DFT results

HfPdGa (space group P-62m) / MACE-MPA-0 (machine-learned potential) (remark: doubtful: it relaxed to a cell whose proportions differ from the given one's by over 8%; without LO-TO splitting) / highest Γ-point phonon frequency 201 cm-1
C$_5$H$_{11}$NO$_2$ (space group P2$_1$/c) / r²SCAN+D3(BJ) (remark: without LO-TO splitting) / highest Γ-point phonon frequency 3575 cm-1
Ta3Sc2S6 (space group R32) / PET-MAD-S 1.6 (machine-learned potential) (remark: without LO-TO splitting) / highest Γ-point phonon frequency 361 cm-1
iron thallium germanide (Fe$_3$TlGe$_2$) (space group P6/mmm) / PET-OMat-S (machine-learned potential) (remark: not the ground state; without LO-TO splitting) / highest Γ-point phonon frequency 286 cm-1